First-principles data

HSE06 on r2SCAN geometries predicts that an In atom (neighbours O at 2.08, 2.09, 2.13, 2.27 and 2.33 Å; nearest metal Zn at 2.93 Å; 2.43 Å from the defect) at an O vacancy (charge +1; the missing O was bonded to 3 In and 1 Ga; nearest metals Ga at 1.8 Å, In at 2.4 Å, In at 2.4 Å, In at 2.5 Å and Ga at 3.6 Å) in amorphous In-Ga-Zn oxide (In:Ga:Zn = 2:1:2) (remark: a learned potential made the glass; this form is never the stable one in HSE06) has a s-channel spin population in the atom's projector augmented-wave sphere of 0.002 electrons, a p-projected spin density integrated over the atomic PAW sphere of 0.003 electrons and a spin-up minus spin-down d occupation in the atom's PAW sphere of 0.003 electrons. HSE06 on r2SCAN geometries predicts that a Ga atom (neighbours O at 1.83, 1.89 and 1.95 Å; nearest metal Ga at 2.91 Å; 1.92 Å from the defect) with the most spin in its sphere at an O vacancy holding one H (charge 0; as H on metal; the missing O was bonded to 2 Ga; nearest metals Ga at 1.6 Å, Ga at 1.9 Å, Ga at 2.6 Å, In at 3.2 Å and Ga at 3.5 Å) in non-crystalline In-Ga oxide of metal composition In:Ga = 1:2 (remark: a learned potential made the glass; it may ionize in a larger cell; this form is never the stable one in HSE06) has a s-channel spin population in the atom's projector augmented-wave sphere of 0.195 electrons, a p-projected spin density integrated over the atomic PAW sphere of 0.138 electrons and a spin-up minus spin-down d occupation in the atom's PAW sphere of 0.004 electrons. r2SCAN meta-GGA gives a Ga atom (neighbours O at 1.84, 1.85, 1.86 and 1.95 Å; nearest metal Zn at 2.76 Å; 4.65 Å from the defect) at an O vacancy (charge +1; the missing O was bonded to 1 Ga and 2 Zn; nearest metals Zn at 1.6 Å, Zn at 2.0 Å, Ga at 2.8 Å, Ga at 3.2 Å and Ga at 3.4 Å) in non-crystalline Ga-Zn oxide of metal composition Ga:Zn = 1:1 (remark: a learned potential made the glass; this form is never the stable one in HSE06) a s-channel spin population in the atom's projector augmented-wave sphere of 0.003 electrons, a p-projected spin density integrated over the atomic PAW sphere of 0.001 electrons and a spin-up minus spin-down d occupation in the atom's PAW sphere of 0.000 electrons. LAK on r2SCAN geometries predicts that an O atom (neighbours Ga at 1.83 Å (which has 4 O), Zn at 1.93 Å (4 O), Zn at 1.96 Å (4 O); 2.37 Å from the defect) at interstitial H (charge 0; as H on metal; nearest metals Zn at 1.8 Å, Ga at 1.9 Å, Ga at 2.8 Å, Ga at 2.8 Å and Zn at 3.1 Å) in amorphous oxide with a metal composition of In:Ga:Zn = 1:3:2 (remark: a learned potential made the glass; this form is never the stable one in HSE06) has a s-channel spin population in the atom's projector augmented-wave sphere of 0.005 electrons and a p-projected spin density integrated over the atomic PAW sphere of 0.203 electrons. r2SCAN meta-GGA predicts that an In atom (neighbours O at 2.05, 2.13, 2.20 and 2.20 Å; nearest metal Zn at 3.18 Å; 3.45 Å from the defect) with the most spin in its sphere at an O vacancy holding one H (charge 0; as H on metal; the missing O was bonded to 2 In and 1 Zn; nearest metals Zn at 1.8 Å, In at 2.1 Å, In at 2.3 Å, In at 3.4 Å and Zn at 3.4 Å) in amorphous oxide with a metal composition of In:Ga:Zn = 2:1:3 (remark: a learned potential made the glass; it may ionize in a larger cell; this form is never the stable one in HSE06) has a s-channel spin population in the atom's projector augmented-wave sphere of 0.054 electrons, a p-projected spin density integrated over the atomic PAW sphere of 0.051 electrons and a spin-up minus spin-down d occupation in the atom's PAW sphere of 0.012 electrons. HSE06 on r2SCAN geometries predicts that an O atom (neighbours Ga at 1.82 Å (which has 3 O), Ga at 1.88 Å (4 O), Ga at 2.09 Å (6 O); 3.05 Å from the defect) at interstitial H (charge 0; as a hydroxyl; nearest metals Ga at 2.1 Å, Ga at 2.4 Å, Ga at 2.6 Å, Ga at 2.9 Å and Ga at 3.4 Å) in amorphous form of Ga2O3 (remark: a learned potential made the glass; this form is never the stable one in HSE06) has a s-channel spin population in the atom's projector augmented-wave sphere of 0.008 electrons and a p-projected spin density integrated over the atomic PAW sphere of 0.075 electrons. r2SCAN meta-GGA predicts that an O atom (neighbours Zn at 1.93 Å (which has 4 O), Zn at 1.96 Å (4 O), In at 2.05 Å (4 O); 3.01 Å from the defect) with the most spin in its sphere at an O vacancy (charge +1; the missing O was bonded to 1 In and 2 Zn; nearest metals Zn at 1.9 Å, Zn at 1.9 Å, In at 2.1 Å, Zn at 3.3 Å and Zn at 3.4 Å) in non-crystalline In-Zn oxide of metal composition In:Zn = 1:2 (remark: a learned potential made the glass; this form is never the stable one in HSE06) has a s-channel spin population in the atom's projector augmented-wave sphere of 0.006 electrons and a p-projected spin density integrated over the atomic PAW sphere of 0.076 electrons. HSE06 on r2SCAN geometries gives an O atom (neighbours Zn at 1.90 Å (which has 3 O), Ga at 1.92 Å (4 O), Zn at 2.02 Å (4 O); 2.32 Å from the defect) at an O vacancy (charge +1; the missing O was bonded to 1 Ga and 3 Zn; nearest metals Ga at 1.6 Å, Zn at 2.0 Å, Zn at 2.0 Å, Zn at 2.6 Å and Zn at 3.5 Å) in amorphous oxide with a metal composition of In:Ga:Zn = 1:3:6 (remark: a learned potential made the glass; this form is never the stable one in HSE06) a s-channel spin population in the atom's projector augmented-wave sphere of 0.006 electrons and a p-projected spin density integrated over the atomic PAW sphere of 0.051 electrons. r2SCAN meta-GGA gives a Ga atom (neighbours O at 1.82, 1.83 and 1.90 Å; nearest metal In at 2.99 Å; 1.85 Å from the defect) at an O vacancy (charge +1; the missing O was bonded to 1 In and 1 Ga; nearest metals Ga at 1.9 Å, In at 1.9 Å, In at 3.2 Å, Zn at 3.5 Å and Zn at 3.9 Å) in InGaZnO4 in a low-density amorphous state at 4.75 g/cm³ (remark: a learned potential made the glass; this form is never the stable one in HSE06) a s-channel spin population in the atom's projector augmented-wave sphere of 0.053 electrons, a p-projected spin density integrated over the atomic PAW sphere of 0.079 electrons and a spin-up minus spin-down d occupation in the atom's PAW sphere of 0.007 electrons. LAK on r2SCAN geometries gives an In atom (neighbours O at 2.10, 2.13, 2.18, 2.25 and 2.30 Å; H at 2.05 Å; nearest metal Zn at 2.72 Å; 2.05 Å from the defect) at interstitial H (charge 0; as H on metal; nearest metals Zn at 1.8 Å, In at 2.0 Å, Zn at 2.8 Å, Zn at 2.9 Å and Zn at 3.0 Å) in non-crystalline In-Zn oxide of metal composition In:Zn = 1:5 (remark: a learned potential made the glass; the structure isn't a minimum in HSE06; this form is never the stable one in HSE06) a s-channel spin population in the atom's projector augmented-wave sphere of -0.006 electrons, a p-projected spin density integrated over the atomic PAW sphere of 0.012 electrons and a spin-up minus spin-down d occupation in the atom's PAW sphere of 0.015 electrons. LAK on r2SCAN geometries predicts that an O atom (neighbours In at 2.15 Å (which has 5 O), In at 2.18 Å (5 O), Zn at 2.21 Å (5 O), In at 2.32 Å (5 O), In at 2.58 Å (6 O); 2.78 Å from the defect) at an O vacancy (charge +1; the missing O was bonded to 2 In and 2 Zn; nearest metals Zn at 1.7 Å, In at 2.1 Å, In at 2.2 Å, Zn at 2.9 Å and Zn at 3.4 Å) in amorphous In-Ga-Zn oxide (In:Ga:Zn = 5:1:3) (remark: a learned potential made the glass; the structure isn't a minimum in HSE06; it may ionize in a larger cell; this form is never the stable one in HSE06) has a s-channel spin population in the atom's projector augmented-wave sphere of 0.005 electrons and a p-projected spin density integrated over the atomic PAW sphere of 0.052 electrons. HSE06 on r2SCAN geometries gives a Ga atom (neighbours O at 1.84, 1.86, 1.88 and 1.91 Å; H at 1.91 Å; nearest metal Zn at 2.87 Å; 1.91 Å from the defect) at interstitial H (charge 0; as H on metal; nearest metals Ga at 1.9 Å, In at 2.4 Å, In at 2.5 Å, In at 2.6 Å and Ga at 2.9 Å) in amorphous oxide with a metal composition of In:Ga:Zn = 3:2:1 (remark: a learned potential made the glass; this form is never the stable one in HSE06) a s-channel spin population in the atom's projector augmented-wave sphere of -0.011 electrons, a p-projected spin density integrated over the atomic PAW sphere of -0.007 electrons and a spin-up minus spin-down d occupation in the atom's PAW sphere of 0.020 electrons. r2SCAN meta-GGA gives a Ga atom (neighbours O at 1.81, 1.86 and 1.87 Å; nearest metal Ga at 2.88 Å; 1.9 Å from the defect) at an O vacancy (charge +1; the missing O was bonded to 3 Ga; nearest metals Ga at 1.6 Å, Ga at 1.9 Å, Ga at 2.4 Å, Zn at 3.5 Å and Zn at 3.7 Å) in amorphous Ga-Zn oxide (Ga:Zn = 1:2) (remark: a learned potential made the glass; this form is never the stable one in HSE06) a s-channel spin population in the atom's projector augmented-wave sphere of 0.044 electrons, a p-projected spin density integrated over the atomic PAW sphere of 0.075 electrons and a spin-up minus spin-down d occupation in the atom's PAW sphere of 0.014 electrons. HSE06 on r2SCAN geometries gives a Zn atom (neighbours O at 1.92, 1.97, 2.00 and 2.00 Å; nearest metal Ga at 3.08 Å; 4.64 Å from the defect) at an O vacancy (charge +1; the missing O was bonded to 1 Ga and 2 Zn; nearest metals Ga at 1.8 Å, Zn at 1.9 Å, Zn at 2.6 Å, Zn at 2.8 Å and Zn at 2.9 Å) in non-crystalline Ga-Zn oxide of metal composition Ga:Zn = 1:5 (remark: a learned potential made the glass; this form is never the stable one in HSE06) a s-channel spin population in the atom's projector augmented-wave sphere of 0.003 electrons, a p-projected spin density integrated over the atomic PAW sphere of 0.003 electrons and a spin-up minus spin-down d occupation in the atom's PAW sphere of 0.001 electrons. r2SCAN meta-GGA predicts that an O atom (neighbours Ga at 1.83 Å (which has 4 O), Ga at 1.96 Å (4 O), Ga at 2.00 Å (5 O); 2.84 Å from the defect) at an O vacancy (charge +1; the missing O was bonded to 1 In and 2 Ga; nearest metals Ga at 1.9 Å, In at 2.6 Å, Ga at 2.8 Å, In at 3.2 Å and Ga at 3.5 Å) in amorphous In-Ga-Zn oxide (In:Ga:Zn = 2:3:1) (remark: a learned potential made the glass; it may ionize in a larger cell; this form is never the stable one in HSE06) has a s-channel spin population in the atom's projector augmented-wave sphere of 0.009 electrons and a p-projected spin density integrated over the atomic PAW sphere of 0.034 electrons. r2SCAN meta-GGA predicts that an O atom (neighbours In at 2.15 Å (which has 6 O), In at 2.18 Å (5 O), In at 2.23 Å (4 O), In at 2.43 Å (5 O); 2.9 Å from the defect) at an O vacancy (charge +1; the missing O was bonded to 3 In; nearest metals In at 1.9 Å, In at 2.0 Å, In at 2.9 Å, In at 3.6 Å and In at 3.7 Å) in amorphous form of In2O3 (remark: a learned potential made the glass; it may ionize in a larger cell; this form is never the stable one in HSE06) has a s-channel spin population in the atom's projector augmented-wave sphere of 0.005 electrons and a p-projected spin density integrated over the atomic PAW sphere of 0.042 electrons. HSE06 on r2SCAN geometries gives a Ga atom (neighbours O at 1.86, 1.87, 1.91 and 2.11 Å; nearest metal Ga at 2.65 Å; 4.86 Å from the defect) at an O vacancy holding one H (charge 0; as H on metal; the missing O was bonded to 2 Ga and 2 Zn; nearest metals Zn at 1.7 Å, Ga at 2.1 Å, Zn at 2.4 Å, Ga at 2.5 Å and Ga at 3.5 Å) in non-crystalline Ga-Zn oxide of metal composition Ga:Zn = 2:1 (remark: a learned potential made the glass; this form is never the stable one in HSE06) a s-channel spin population in the atom's projector augmented-wave sphere of 0.044 electrons, a p-projected spin density integrated over the atomic PAW sphere of 0.032 electrons and a spin-up minus spin-down d occupation in the atom's PAW sphere of 0.016 electrons. r2SCAN meta-GGA gives a Ga atom (neighbours O at 1.86, 1.86, 1.88 and 1.89 Å; nearest metal Ga at 2.94 Å; 4.07 Å from the defect) at an O vacancy holding two H (charge +1; as one H on metal and a hydroxyl; the missing O was bonded to 3 Ga; nearest metals Ga at 1.8 Å, Ga at 1.9 Å, Ga at 2.3 Å, Zn at 2.8 Å and Ga at 3.0 Å) in non-crystalline Ga-Zn oxide of metal composition Ga:Zn = 5:1 (remark: a learned potential made the glass; this form is never the stable one in HSE06) a s-channel spin population in the atom's projector augmented-wave sphere of 0.002 electrons, a p-projected spin density integrated over the atomic PAW sphere of 0.000 electrons and a spin-up minus spin-down d occupation in the atom's PAW sphere of 0.000 electrons. LAK on r2SCAN geometries gives an O atom (neighbours Ga at 1.86 Å (which has 3 O), Zn at 1.95 Å (4 O), Zn at 1.95 Å (4 O); 3.2 Å from the defect) at an O vacancy (charge +1; the missing O was bonded to 1 In, 1 Ga and 2 Zn; nearest metals Ga at 1.8 Å, Zn at 2.0 Å, In at 2.5 Å, Zn at 2.6 Å and Ga at 3.2 Å) in amorphous oxide with a metal composition of In:Ga:Zn = 1:1:4 (remark: a learned potential made the glass; this form is never the stable one in HSE06) a s-channel spin population in the atom's projector augmented-wave sphere of 0.005 electrons and a p-projected spin density integrated over the atomic PAW sphere of 0.063 electrons. LAK on r2SCAN geometries predicts that an O atom (neighbours Ga at 1.86 Å (which has 3 O), Ga at 1.90 Å (4 O), Ga at 1.92 Å (4 O); 2.14 Å from the defect) at an O vacancy (charge +1; the missing O was bonded to 1 In and 2 Ga; nearest metals Ga at 1.7 Å, In at 1.9 Å, Ga at 2.3 Å, Ga at 3.2 Å and Ga at 3.4 Å) in non-crystalline In-Ga oxide of metal composition In:Ga = 1:5 (remark: a learned potential made the glass; this form is never the stable one in HSE06) has a s-channel spin population in the atom's projector augmented-wave sphere of 0.008 electrons and a p-projected spin density integrated over the atomic PAW sphere of 0.062 electrons. HSE06 on r2SCAN geometries gives an O atom (neighbours Zn at 1.99 Å (which has 4 O), In at 2.06 Å (4 O), In at 2.18 Å (6 O), In at 2.18 Å (6 O); 3.22 Å from the defect) at an O vacancy (charge +1; the missing O was bonded to 3 In and 1 Zn; nearest metals Zn at 2.0 Å, In at 2.1 Å, In at 2.6 Å, In at 3.1 Å and Zn at 3.6 Å) in amorphous oxide with a metal composition of In:Ga:Zn = 4:2:3 (remark: a learned potential made the glass; it may ionize in a larger cell; this form is never the stable one in HSE06) a s-channel spin population in the atom's projector augmented-wave sphere of 0.005 electrons and a p-projected spin density integrated over the atomic PAW sphere of 0.036 electrons. r2SCAN meta-GGA gives an In atom (neighbours O at 2.09, 2.10, 2.13 and 2.29 Å; nearest metal Ga at 3.10 Å; 1.94 Å from the defect) with the most spin in its sphere at an O vacancy (charge +1; the missing O was bonded to 1 In and 2 Ga; nearest metals Ga at 1.7 Å, In at 1.9 Å, Ga at 2.5 Å, Ga at 3.3 Å and In at 3.4 Å) in non-crystalline In-Ga oxide of metal composition In:Ga = 1:1 (remark: a learned potential made the glass; this form is never the stable one in HSE06) a s-channel spin population in the atom's projector augmented-wave sphere of 0.070 electrons, a p-projected spin density integrated over the atomic PAW sphere of 0.083 electrons and a spin-up minus spin-down d occupation in the atom's PAW sphere of 0.009 electrons. HSE06 on r2SCAN geometries predicts that an O atom (neighbours Ga at 1.81 Å (which has 3 O), In at 2.07 Å (5 O), In at 2.16 Å (5 O); 2.71 Å from the defect) at an O vacancy (charge +1; the missing O was bonded to 1 In and 2 Ga; nearest metals Ga at 1.8 Å, In at 2.3 Å, Ga at 3.0 Å, Zn at 3.1 Å and Ga at 3.4 Å) in amorphous oxide with a metal composition of In:Ga:Zn = 1:1:2 (remark: a learned potential made the glass; it may ionize in a larger cell; this form is never the stable one in HSE06) has a s-channel spin population in the atom's projector augmented-wave sphere of 0.013 electrons and a p-projected spin density integrated over the atomic PAW sphere of 0.062 electrons. HSE06 on r2SCAN geometries gives an O atom (neighbours In at 2.16 Å (which has 4 O), In at 2.23 Å (6 O), In at 2.32 Å (6 O), In at 2.34 Å (6 O); 4.51 Å from the defect) at an O vacancy holding one H (charge 0; as H on metal; the missing O was bonded to 4 In; nearest metals In at 2.0 Å, In at 2.2 Å, In at 2.2 Å, In at 2.7 Å and Zn at 3.6 Å) in non-crystalline In-Zn oxide of metal composition In:Zn = 2:1 (remark: a learned potential made the glass; it may ionize in a larger cell; this form is never the stable one in HSE06) a s-channel spin population in the atom's projector augmented-wave sphere of 0.008 electrons and a p-projected spin density integrated over the atomic PAW sphere of 0.071 electrons.